Relaxed structures from a DFT study of N on O's site near the interface of Al2O3 on Al0.25Ga0.75N(0001)

They can include metastable forms and reference structures, such as a clean host or a free molecule. Learned potentials proposed many of the starting structures, and made any amorphous part.

A periodic cell (Al71Ga56H4N76O78, charge -1), relaxed in HSE06:
285
Lattice="11.4785 0 0 -0.4415 11.47 0 -0.3357 -0.4538 23.5157" pbc="T T T"
N 3.508 0.882 0.011
N 10.962 4.777 0.04
N 5.587 3.173 0.077
N 2.54 3.998 0.087
N 7.85 5.488 0.081
N 0.807 10.083 0.065
N 0.367 1.671 0.193
N 8.731 2.389 0.158
N 4.723 6.288 0.237
N 6.929 8.583 0.197
N 6.543 0.154 0.329
N 1.744 7.078 0.284
N 10.05 7.832 0.332
N 3.952 9.319 0.269
N 9.12 10.91 0.335
Al 5.182 1.456 0.728
Ga 2.196 2.182 0.693
Ga 10.49 3.01 0.716
Ga 7.353 3.709 0.685
Ga 2.573 10.626 0.748
Ga 4.321 4.453 0.759
Ga 1.217 5.24 0.757
Ga 9.598 5.973 0.773
Ga 6.552 6.754 0.79
Ga 0.364 8.344 0.847
Ga 10.964 11.335 0.798
Al 8.291 0.712 0.88
Al 3.49 7.566 0.857
Ga 8.676 9.079 0.898
Al 5.672 9.828 0.863
N 5.174 1.386 2.681
N 2.157 2.167 2.687
N 10.521 2.967 2.689
N 7.403 3.721 2.696
N 4.314 4.487 2.731
N 1.239 5.297 2.735
N 9.62 6.004 2.748
N 6.528 6.794 2.748
N 3.4 7.557 2.745
N 2.553 10.666 2.719
N 10.952 11.367 2.748
N 8.245 0.677 2.763
N 0.396 8.303 2.793
N 8.729 9.084 2.819
N 5.663 9.885 2.753
Al 6.505 0.179 3.335
Al 3.442 0.93 3.326
Ga 0.37 1.698 3.336
Ga 8.743 2.473 3.341
Ga 5.64 3.19 3.309
Ga 2.546 3.973 3.328
Ga 7.842 5.497 3.347
Ga 4.755 6.277 3.347
Ga 3.868 9.365 3.342
Ga 10.956 4.74 3.363
Al 1.681 7.035 3.363
Ga 10.072 7.795 3.369
Ga 6.957 8.574 3.403
Ga 0.812 10.112 3.389
Ga 9.168 10.884 3.385
N 6.524 0.177 5.24
N 3.404 0.896 5.251
N 0.314 1.72 5.303
N 8.787 2.473 5.308
N 5.646 3.212 5.277
N 2.543 3.974 5.29
N 10.93 4.703 5.332
N 7.816 5.542 5.309
N 4.796 6.312 5.311
N 1.665 7.031 5.268
N 10.038 7.833 5.328
N 3.84 9.386 5.298
N 0.827 10.125 5.34
N 9.176 10.836 5.343
N 6.991 8.561 5.357
Ga 8.289 0.679 5.917
Ga 5.176 1.428 5.891
Ga 2.096 2.192 5.935
Al 10.507 2.956 5.937
Ga 7.418 3.731 5.906
Ga 4.319 4.503 5.881
Ga 1.224 5.25 5.941
Ga 9.609 6.022 5.913
Al 6.534 6.803 5.902
Ga 3.43 7.58 5.906
Ga 0.349 8.324 5.927
Al 8.739 9.083 5.923
Ga 5.633 9.867 5.907
Al 2.552 10.632 5.918
Ga -0.086 -0.081 5.953
N 5.159 1.446 7.847
N 4.269 4.496 7.827
N 6.536 6.807 7.792
N 8.757 9.1 7.822
N 2.567 10.61 7.821
N -0.055 -0.048 7.916
N 8.286 0.706 7.88
N 2.058 2.23 7.919
N 10.501 2.906 7.853
N 7.439 3.701 7.864
N 1.252 5.227 7.922
N 9.622 6.012 7.858
N 3.433 7.624 7.863
N 0.351 8.317 7.88
N 5.586 9.878 7.857
Ga 5.627 3.237 8.43
Ga 4.759 6.3 8.405
Ga 6.964 8.62 8.43
Ga 6.501 0.195 8.495
Ga 3.394 0.925 8.506
Al 0.331 1.692 8.54
Al 8.751 2.45 8.453
Al 2.572 3.972 8.476
Ga 10.91 4.719 8.501
Ga 7.844 5.523 8.459
Ga 1.68 7.053 8.502
Ga 10.06 7.794 8.499
Al 3.857 9.381 8.461
Ga 0.81 10.096 8.532
Ga 9.198 10.887 8.494
N 8.777 2.474 10.337
N 4.77 6.283 10.325
N 5.602 3.275 10.367
N 2.65 3.985 10.39
N 7.812 5.54 10.409
N 10.062 7.763 10.448
N 6.94 8.705 10.365
N 3.853 9.419 10.358
N 9.217 10.887 10.442
N 6.458 0.212 10.457
N 3.362 0.898 10.477
N 0.302 1.688 10.494
N 10.875 4.702 10.473
N 1.693 7.032 10.477
N 0.849 10.047 10.5
Ga 7.403 3.719 10.91
Ga 1.232 5.204 10.897
Ga 5.118 1.521 11.024
Al 10.456 2.938 11.047
Al 4.383 4.567 10.981
Ga 6.505 6.872 10.952
Ga 3.496 7.602 10.964
Ga 8.749 9.111 10.998
Al 5.593 9.913 10.981
Ga 8.281 0.692 11.051
Ga 2.08 2.237 11.075
Ga 0.34 8.259 11.146
Al 2.552 10.606 11.11
Ga -0.058 -0.178 11.186
Ga 9.538 6.014 11.17
H 8.315 0.711 12.59
O 7.328 3.371 12.74
O 4.734 4.774 12.744
O 1.144 5.001 12.725
O 6.612 7.358 12.712
O 5.332 9.911 12.72
O 4.722 2.04 12.835
O 3.884 7.486 12.763
O 9.08 8.966 12.818
O 10.393 2.987 12.871
O 2.591 10.79 12.902
O 1.861 2.442 12.998
O 9.009 6.12 13.002
O 0.236 7.883 13.046
O -0.237 10.748 12.994
Al 5.681 3.392 13.624
Al 8.168 7.653 13.555
Al 0.488 3.583 13.695
Al 5.331 8.297 13.688
Al 8.741 2.857 13.756
Al 3.989 6.05 13.796
Al 0.823 6.38 13.796
Al 4.161 10.735 13.829
Al 3.315 2.172 13.987
Al 10.583 9.207 13.956
Al 1.131 11.175 14.21
O 8.689 1.28 14.614
O -0.377 5.348 14.595
O 2.405 6.192 14.642
O 6.976 8.565 14.741
O 5.537 0.413 14.796
O 4.145 3.542 14.837
Al 9.324 5.713 14.802
O 5.112 6.789 14.897
O 4.251 9.307 14.859
O 3.095 0.69 14.984
O 9.603 7.609 14.987
O 0.436 0.806 15.107
O 6.697 2.914 15.065
O 9.017 3.963 15.052
O 0.741 9.659 15.126
O 9.48 10.207 15.113
Al 10.163 0.461 15.287
Al 7.044 1.082 15.423
O 0.824 3.363 15.427
O 7.519 5.859 15.504
Al 8.018 9.537 15.834
Al 6.515 7.243 15.999
Al 7.488 4.149 16.175
Al 4.517 0.763 16.353
Al -0.14 4.752 16.352
Al 2.337 6.376 16.416
O 7.258 10.998 16.38
Al 0.531 1.951 16.622
Al 4.327 3.875 16.589
Al 4.027 9.038 16.551
O 2.503 8.127 16.724
O 10.273 1.308 16.798
O 9.725 5.7 16.831
O 0.712 6.182 16.833
Al 0.978 9.142 16.79
Al 9.655 7.48 16.926
O 6.156 1.329 17.014
O 7.985 8.164 16.966
O 3.827 2.269 17.123
O 5.915 4.439 17.2
O 5.31 7.952 17.209
O 3.262 5.15 17.263
O 10.795 8.807 17.308
O 3.953 10.666 17.284
O -0.285 3.457 17.578
O 8.443 3.713 17.668
Al 7.142 0.257 17.908
Al 9.562 2.402 17.982
N 1.42 1.53 18.262
O 1.554 9.84 18.375
O 8.441 1.082 18.637
Al 9.081 5.225 18.585
Al 3.186 2.207 18.789
O 9.741 7.152 18.866
Al 5.068 7.589 18.933
Al 5.892 4.545 19.023
Al 10.259 9.185 19.005
O 5.895 10.677 19.07
Al 1.47 -0.061 19.162
Al 0.465 2.996 19.231
O 3.737 8.73 19.247
O 8.654 10 19.195
Al 4.088 10.563 19.217
O 2.202 3.689 19.281
Al 2.935 5.285 19.262
O 4.659 5.926 19.285
O 1.682 6.597 19.33
O -0.672 10.893 19.27
O 3.488 0.519 19.517
O 10.429 2.071 19.519
O 4.843 3.187 19.523
Al 1.937 8.39 19.527
Al 9.797 0.379 19.564
O 10.581 4.846 19.573
O 7.512 5.129 19.578
Al -0.181 6.558 19.701
Al 7.094 9.596 19.736
O 6.487 8.003 19.813
O 0.126 8.435 19.972
O 1.613 -0.359 21.043
O 0.565 3.397 21.163
O 3.034 5.101 21.211
O 4.016 10.496 21.215
O 9.251 0.497 21.298
O 6.697 1.959 21.254
O 3.437 2.211 21.436
Al 5.226 2.85 21.356
O 2.058 8.577 21.351
Al 3.228 0.373 21.515
O 8.898 3.744 21.473
Al 10.602 4.413 21.52
O 5.787 4.676 21.455
Al 7.582 5.031 21.519
O 10.859 6.293 21.473
O 7.227 9.655 21.505
O 8.025 6.827 21.613
O 4.83 7.546 21.617
O 10.012 9.176 21.63
Al 0.479 9.508 21.623
Al 2.25 3.56 21.685
Al 8.319 2.021 21.771
Al 6.628 7.973 21.76
Al 4.474 5.808 21.89
Al 3.674 8.905 21.917
Al 9.645 7.433 22.018
Al 8.74 10.372 22.03
H 0.031 1.202 22.689
H 6.229 -0.316 22.82
H 1.381 6.656 22.78

A periodic cell (Al71Ga56H4N76O78, charge +2, net moment 1 μB), relaxed in HSE06:
285
Lattice="11.4785 0 0 -0.4415 11.47 0 -0.3357 -0.4538 23.5157" pbc="T T T"
N 3.502 0.896 0.023
N 5.589 3.184 0.038
N 2.545 3.986 0.1
N 7.87 5.497 0.087
N 0.808 10.085 0.083
N 0.367 1.68 0.219
N 8.747 2.401 0.184
N 10.97 4.789 0.158
N 4.718 6.293 0.212
N 6.929 8.599 0.19
N 6.547 0.17 0.329
N 1.747 7.08 0.29
N 10.055 7.844 0.335
N 3.958 9.338 0.257
N 9.124 10.925 0.328
Al 5.189 1.458 0.745
Ga 2.184 2.181 0.746
Ga 7.374 3.725 0.716
Ga 10.494 3 0.794
Ga 4.325 4.472 0.776
Ga 1.247 5.255 0.823
Ga 9.588 6.007 0.841
Ga 6.552 6.769 0.79
Ga 2.574 10.622 0.776
Ga 10.962 11.338 0.826
Al 8.295 0.717 0.901
Al 3.496 7.58 0.859
Ga 0.365 8.347 0.876
Ga 8.677 9.096 0.907
Al 5.676 9.841 0.874
N 5.175 1.401 2.679
N 2.158 2.174 2.711
N 10.522 2.973 2.734
N 7.401 3.73 2.7
N 4.319 4.492 2.728
N 6.527 6.803 2.742
N 3.404 7.567 2.742
N 2.557 10.675 2.728
N 8.247 0.686 2.775
N 1.251 5.304 2.769
N 9.619 6.018 2.785
N 0.399 8.31 2.809
N 8.729 9.095 2.822
N 5.664 9.896 2.757
N 10.952 11.374 2.764
Al 6.506 0.187 3.349
Al 3.447 0.936 3.347
Ga 5.641 3.199 3.333
Ga 0.37 1.698 3.372
Ga 8.738 2.478 3.37
Ga 2.556 3.979 3.359
Ga 10.958 4.752 3.396
Ga 7.834 5.509 3.37
Ga 4.757 6.289 3.357
Al 1.69 7.049 3.387
Ga 10.072 7.814 3.396
Ga 6.957 8.584 3.413
Ga 3.873 9.371 3.357
Ga 0.814 10.12 3.408
Ga 9.167 10.892 3.406
N 6.522 0.186 5.251
N 3.407 0.904 5.263
N 0.315 1.728 5.328
N 8.782 2.483 5.329
N 5.645 3.221 5.288
N 2.547 3.982 5.307
N 7.81 5.55 5.322
N 4.795 6.32 5.314
N 1.668 7.043 5.284
N 10.036 7.847 5.344
N 3.842 9.393 5.307
N 10.93 4.713 5.354
N 6.989 8.569 5.365
N 0.828 10.135 5.352
N 9.173 10.846 5.359
Ga 8.285 0.687 5.929
Ga 5.177 1.437 5.905
Ga 2.1 2.199 5.95
Ga 7.414 3.742 5.924
Ga 4.321 4.515 5.894
Ga 9.605 6.035 5.921
Al 6.528 6.813 5.913
Ga 3.433 7.589 5.92
Ga 0.35 8.335 5.939
Al 8.735 9.092 5.936
Ga 5.632 9.875 5.916
Al 2.554 10.638 5.928
Ga -0.087 -0.076 5.966
Al 10.505 2.965 5.952
Ga 1.226 5.262 5.953
N 4.267 4.507 7.836
N 6.526 6.816 7.804
N 8.75 9.109 7.837
N 2.567 10.616 7.831
N -0.059 -0.043 7.929
N 8.282 0.715 7.897
N 5.162 1.455 7.862
N 2.059 2.237 7.931
N 10.493 2.914 7.87
N 7.432 3.712 7.883
N 1.25 5.239 7.931
N 9.615 6.026 7.863
N 3.435 7.632 7.878
N 0.347 8.328 7.891
N 5.583 9.887 7.87
Ga 5.617 3.249 8.439
Ga 4.754 6.304 8.42
Ga 6.957 8.626 8.432
Ga 6.498 0.2 8.495
Ga 3.397 0.928 8.502
Al 0.33 1.699 8.534
Al 8.742 2.461 8.454
Al 2.57 3.983 8.473
Ga 10.905 4.735 8.49
Ga 7.84 5.539 8.458
Ga 1.679 7.067 8.499
Ga 10.059 7.803 8.5
Al 3.855 9.388 8.471
Ga 0.811 10.105 8.531
Ga 9.194 10.895 8.488
N 4.76 6.282 10.35
N 8.757 2.487 10.361
N 5.585 3.285 10.384
N 2.64 3.998 10.389
N 7.808 5.557 10.412
N 6.932 8.706 10.372
N 3.85 9.427 10.377
N 6.458 0.215 10.483
N 3.37 0.9 10.479
N 0.299 1.695 10.496
N 10.867 4.72 10.463
N 1.687 7.048 10.479
N 10.059 7.773 10.454
N 0.851 10.062 10.506
N 9.212 10.894 10.457
Ga 7.378 3.748 10.889
Ga 1.223 5.224 10.865
Ga 6.496 6.878 10.946
Ga 8.277 0.691 11.024
Ga 5.118 1.526 11.021
Ga 2.09 2.241 11.028
Al 10.455 2.956 11.001
Al 4.361 4.57 11.002
Ga 3.486 7.607 10.964
Ga 8.739 9.109 10.981
Al 5.591 9.909 10.983
Ga 0.337 8.274 11.133
Al 2.55 10.618 11.107
Ga -0.058 -0.172 11.169
Ga 9.532 6.027 11.164
O 7.303 3.437 12.742
O 1.125 5.027 12.706
O 6.581 7.343 12.72
O 5.342 9.907 12.732
O 10.402 3.041 12.835
O 4.668 4.733 12.801
O 3.854 7.494 12.776
O 9.04 8.976 12.81
O 4.759 2.006 12.855
O 2.582 10.828 12.929
O 1.916 2.44 12.96
O 8.978 6.12 13.016
O 0.23 7.909 13.049
O -0.272 10.715 12.985
H 8.483 0.726 13.293
Al 8.132 7.665 13.539
Al 5.672 3.377 13.643
Al 0.559 3.549 13.553
Al 8.758 3.022 13.678
Al 5.314 8.279 13.686
Al 3.966 6.062 13.799
Al 0.83 6.404 13.777
Al 4.158 10.685 13.816
Al 10.549 9.178 13.92
Al 3.34 2.115 13.982
O 8.665 1.182 14.186
Al 1.121 11.155 14.176
O -0.397 5.518 14.645
O 2.394 6.155 14.663
O 6.937 8.576 14.749
O 5.407 0.404 14.84
Al 9.311 5.764 14.812
O 0.374 0.883 14.886
O 4.21 3.392 14.936
O 5.094 6.778 14.91
O 4.234 9.286 14.864
O 9.527 7.658 14.99
Al 10.165 0.434 15.074
O 2.975 0.738 15.079
O 6.795 2.849 15.069
O 9.047 3.981 15.065
O 9.441 10.212 15.079
O 0.719 9.699 15.161
O 0.815 3.464 15.286
Al 6.875 1.081 15.463
O 7.498 5.848 15.568
Al 7.974 9.571 15.816
Al 6.485 7.25 16.003
Al 7.502 4.139 16.206
Al 0.39 2.057 16.279
Al -0.143 4.821 16.309
O 7.26 11.113 16.315
Al 4.366 0.743 16.419
Al 2.348 6.328 16.435
O 10.109 1.485 16.454
Al 4.007 9 16.55
Al 4.305 3.779 16.674
O 2.496 8.082 16.714
O 9.722 5.744 16.827
Al 0.973 9.09 16.788
Al 9.601 7.523 16.913
O 0.751 6.138 16.956
O 7.95 8.236 16.986
O 6.047 1.32 17.063
O 5.919 4.338 17.245
O 5.291 7.932 17.226
O 3.707 2.222 17.341
O 3.252 5.083 17.314
O 10.785 8.793 17.313
O 3.902 10.624 17.303
O -0.172 3.407 17.479
N 1.25 1.037 17.689
O 8.502 3.725 17.675
Al 7.148 0.309 17.918
Al 9.618 2.392 17.884
O 1.571 9.739 18.395
O 8.53 1.093 18.58
Al 9.083 5.277 18.557
O 9.709 7.156 18.884
Al 5.071 7.567 18.956
Al 10.253 9.154 19.017
Al 3.522 2.279 19.147
Al 5.952 4.57 19.06
O 5.89 10.708 19.057
Al 1.535 -0.211 19.197
O 2.137 3.492 19.231
Al 2.926 5.203 19.241
O 8.671 10.034 19.208
Al 4.06 10.53 19.204
O -0.631 10.879 19.216
O 10.658 1.999 19.344
Al 0.275 3.406 19.314
O 4.669 5.891 19.291
O 3.738 8.698 19.276
O 3.313 0.491 19.417
O 10.66 4.857 19.409
O 1.692 6.523 19.396
Al 9.849 0.369 19.555
O 4.969 3.186 19.625
O 7.561 5.145 19.587
Al 1.949 8.316 19.562
Al -0.187 6.56 19.691
Al 7.097 9.614 19.726
O 6.493 8.021 19.809
O 0.126 8.393 19.978
O 1.585 -0.384 21.06
O 0.533 3.546 21.193
O 3.084 4.995 21.153
O 3.962 10.528 21.164
O 9.324 0.541 21.279
O 6.762 1.966 21.268
O 3.41 2.174 21.304
O 10.788 6.251 21.447
O 2.052 8.564 21.369
Al 5.33 2.878 21.531
O 8.963 3.761 21.48
O 5.833 4.701 21.47
O 7.231 9.691 21.493
Al 3.173 0.344 21.606
Al 7.621 5.061 21.552
O 8.018 6.854 21.616
O 4.825 7.552 21.596
O 10.019 9.187 21.615
Al 2.233 3.543 21.739
Al 0.471 9.478 21.67
Al 8.37 2.036 21.818
Al 10.601 4.456 21.792
Al 6.626 8.001 21.767
Al 4.48 5.808 21.867
Al 3.676 8.914 21.912
Al 9.629 7.449 22.027
Al 8.751 10.4 22.026
H 0.014 1.205 22.716
H 6.252 -0.3 22.821
H 1.38 6.654 22.788

A periodic cell (Al71Ga56H4N76O78, charge +3), relaxed in HSE06:
285
Lattice="11.4785 0 0 -0.4415 11.47 0 -0.3357 -0.4538 23.5157" pbc="T T T"
N 3.507 0.9 0.028
N 5.595 3.177 0.037
N 2.55 3.985 0.081
N 10.984 4.764 0.098
N 7.883 5.48 0.076
N 0.803 10.08 0.077
N 0.373 1.67 0.219
N 8.751 2.382 0.175
N 4.734 6.293 0.224
N 6.939 8.592 0.191
N 6.551 0.163 0.334
N 1.755 7.077 0.284
N 10.064 7.829 0.328
N 3.961 9.338 0.253
N 9.132 10.919 0.328
Al 5.194 1.455 0.746
Ga 2.188 2.184 0.739
Ga 7.379 3.713 0.708
Ga 10.501 2.993 0.773
Ga 4.33 4.468 0.767
Ga 1.247 5.249 0.796
Ga 9.61 5.983 0.812
Ga 6.569 6.759 0.787
Ga 2.572 10.621 0.767
Ga 10.969 11.333 0.828
Al 8.299 0.707 0.905
Al 3.503 7.579 0.855
Ga 0.373 8.341 0.867
Ga 8.689 9.084 0.902
Al 5.679 9.835 0.872
N 5.18 1.398 2.686
N 2.16 2.176 2.707
N 10.522 2.971 2.725
N 7.407 3.724 2.701
N 4.322 4.491 2.724
N 6.537 6.799 2.74
N 3.408 7.566 2.74
N 2.557 10.675 2.724
N 8.251 0.682 2.784
N 1.252 5.303 2.752
N 9.628 6.011 2.766
N 0.402 8.308 2.804
N 8.736 9.093 2.823
N 5.667 9.895 2.761
N 10.953 11.372 2.77
Al 3.447 0.936 3.34
Ga 5.643 3.2 3.325
Ga 2.557 3.981 3.348
Ga 4.762 6.288 3.347
Ga 3.872 9.371 3.35
Al 6.51 0.186 3.352
Ga 0.374 1.7 3.362
Ga 8.743 2.475 3.368
Ga 10.964 4.75 3.383
Ga 7.845 5.507 3.358
Al 1.692 7.046 3.376
Ga 10.079 7.807 3.384
Ga 6.962 8.58 3.405
Ga 0.817 10.116 3.402
Ga 9.171 10.889 3.408
N 6.526 0.19 5.269
N 3.404 0.905 5.263
N 0.317 1.73 5.325
N 8.783 2.483 5.346
N 5.644 3.226 5.287
N 2.547 3.986 5.303
N 10.933 4.718 5.347
N 7.815 5.554 5.317
N 4.797 6.324 5.311
N 1.668 7.045 5.281
N 10.039 7.848 5.341
N 3.838 9.397 5.306
N 6.991 8.571 5.363
N 0.828 10.136 5.352
N 9.172 10.851 5.378
Ga 8.287 0.691 5.933
Ga 5.168 1.446 5.892
Ga 2.101 2.205 5.943
Al 10.515 2.973 5.942
Ga 7.409 3.752 5.91
Ga 4.319 4.522 5.887
Ga 1.228 5.266 5.945
Ga 9.608 6.037 5.913
Al 6.529 6.815 5.905
Ga 3.432 7.59 5.912
Ga 0.351 8.338 5.935
Al 8.735 9.088 5.927
Ga 5.628 9.868 5.901
Al 2.551 10.64 5.927
Ga -0.077 -0.07 5.957
N 4.266 4.514 7.835
N 6.524 6.827 7.803
N 8.748 9.107 7.838
N 2.56 10.622 7.84
N -0.051 -0.033 7.934
N 5.143 1.469 7.859
N 2.055 2.246 7.932
N 10.505 2.93 7.867
N 7.425 3.729 7.879
N 1.253 5.247 7.93
N 9.615 6.03 7.863
N 3.433 7.636 7.875
N 0.345 8.339 7.897
N 5.573 9.881 7.864
N 8.281 0.725 7.978
Ga 6.439 0.189 8.445
Al 8.757 2.52 8.414
Ga 5.611 3.261 8.434
Ga 4.751 6.311 8.418
Ga 6.951 8.629 8.433
Ga 3.378 0.937 8.508
Al 0.334 1.712 8.54
Al 2.57 3.99 8.475
Ga 10.915 4.753 8.489
Ga 7.837 5.556 8.455
Ga 1.679 7.073 8.495
Ga 10.061 7.802 8.498
Al 3.844 9.387 8.47
Ga 0.81 10.111 8.547
Ga 9.231 10.866 8.458
N 8.772 2.523 10.359
N 5.584 3.292 10.383
N 2.643 4.003 10.395
N 7.803 5.569 10.414
N 4.76 6.292 10.352
N 6.928 8.728 10.374
N 3.843 9.44 10.377
N 6.447 0.226 10.488
Ga 8.264 0.717 10.539
N 3.358 0.907 10.491
N 0.297 1.709 10.506
N 10.87 4.739 10.467
N 1.683 7.062 10.477
N 10.049 7.791 10.454
N 0.822 10.081 10.542
N 9.208 10.914 10.494
Ga 7.365 3.772 10.897
Ga 1.232 5.236 10.871
Ga 5.097 1.545 11.024
Al 10.481 2.984 11.023
Al 4.362 4.582 11.008
Ga 6.49 6.893 10.956
Ga 3.482 7.615 10.965
Ga 8.73 9.11 10.999
Al 5.577 9.911 11
Ga 2.085 2.259 11.063
Ga 0.328 8.277 11.134
Al 2.54 10.621 11.12
Ga -0.052 -0.132 11.22
Ga 9.529 6.042 11.162
O 7.311 3.369 12.729
O 1.169 5.046 12.708
O 6.582 7.39 12.722
O 5.325 9.951 12.746
O 10.418 3.054 12.846
O 4.689 4.73 12.807
O 3.861 7.506 12.771
O 9.043 9.012 12.829
O 4.749 1.984 12.86
O 2.55 10.799 12.933
O 1.891 2.457 13
O 8.968 6.145 13.001
O 0.22 7.924 13.046
O -0.349 10.853 13.094
H 8.601 0.484 13.347
Al 5.679 3.345 13.644
Al 0.544 3.622 13.629
Al 8.129 7.692 13.553
Al 8.767 2.978 13.681
Al 5.304 8.313 13.699
Al 3.978 6.076 13.797
Al 0.844 6.425 13.773
Al 4.127 10.722 13.849
O 8.823 1.11 14.044
Al 3.329 2.118 13.991
Al 10.548 9.155 13.983
Al 1.156 11.125 14.233
O -0.383 5.436 14.576
O 2.401 6.185 14.661
Al 9.312 5.751 14.775
O 6.945 8.614 14.762
O 5.443 0.397 14.87
O 4.241 3.372 14.934
O 5.101 6.806 14.901
O 4.211 9.299 14.87
Al 10.299 0.395 15.037
O 3.055 0.678 15.04
O 9.041 3.978 15.042
O 9.576 7.638 14.974
O 6.859 2.797 15.054
O 0.698 9.629 15.147
O 9.434 10.199 15.131
O 0.527 0.78 15.173
O 0.816 3.408 15.364
O 7.495 5.857 15.516
Al 6.847 1.08 15.556
Al 7.955 9.603 15.877
Al 6.491 7.26 15.999
Al 7.497 4.158 16.182
Al -0.167 4.814 16.284
Al 4.357 0.75 16.44
O 10.049 1.5 16.365
Al 2.336 6.357 16.434
O 7.254 11.15 16.387
Al 0.385 2.036 16.471
Al 3.996 9.01 16.561
Al 4.282 3.797 16.67
O 2.475 8.107 16.747
O 9.708 5.731 16.801
Al 0.947 9.109 16.82
O 0.724 6.146 16.901
Al 9.61 7.504 16.89
O 7.957 8.203 16.971
O 6.018 1.353 17.125
O 5.914 4.343 17.21
O 5.295 7.951 17.22
O 3.643 2.234 17.306
O 3.274 5.136 17.28
O 10.765 8.776 17.336
O 3.897 10.634 17.304
O -0.338 3.471 17.466
O 8.453 3.725 17.663
Al 9.567 2.396 17.775
Al 7.125 0.358 17.995
N 0.787 1.471 18.387
O 1.531 9.821 18.401
O 8.538 1.152 18.627
Al 9.111 5.248 18.565
O 9.724 7.094 18.893
Al 5.067 7.583 18.948
O 10.866 1.724 19.049
Al 5.969 4.558 19.036
Al 3.504 2.298 19.13
Al 10.213 9.054 19.057
O 8.598 10.001 19.113
O 5.855 10.741 19.092
Al 0.441 3.319 19.204
O 2.243 3.629 19.217
Al 2.974 5.27 19.25
Al 4.008 10.557 19.203
Al 1.427 -0.131 19.256
O 4.703 5.899 19.279
O 3.725 8.714 19.257
O 3.275 0.513 19.377
O 1.714 6.546 19.358
O -0.68 10.724 19.366
Al 9.795 0.215 19.504
O 10.696 4.769 19.455
Al 1.933 8.35 19.544
O 4.994 3.168 19.593
O 7.577 5.125 19.584
Al -0.15 6.512 19.701
Al 7.047 9.624 19.738
O 6.486 8.021 19.81
O 0.128 8.336 19.979
O 1.57 -0.352 21.102
O 0.554 3.408 21.121
O 9.331 0.523 21.229
O 3.081 5.036 21.178
O 3.94 10.543 21.155
O 6.747 1.923 21.263
O 3.428 2.185 21.288
O 8.965 3.707 21.441
O 10.804 6.211 21.443
O 2.048 8.589 21.353
Al 5.329 2.864 21.511
O 5.834 4.687 21.467
Al 7.626 5.039 21.541
O 7.237 9.691 21.492
Al 3.164 0.359 21.614
O 8.021 6.836 21.609
O 4.826 7.557 21.596
O 9.998 9.154 21.59
Al 2.248 3.547 21.715
Al 10.625 4.393 21.693
Al 0.462 9.489 21.657
Al 8.354 2.002 21.811
Al 6.635 7.991 21.768
Al 4.494 5.81 21.884
Al 3.671 8.922 21.904
Al 9.641 7.412 22.021
Al 8.76 10.39 22.03
H 0.034 1.19 22.715
H 6.256 -0.298 22.826
H 1.392 6.657 22.781
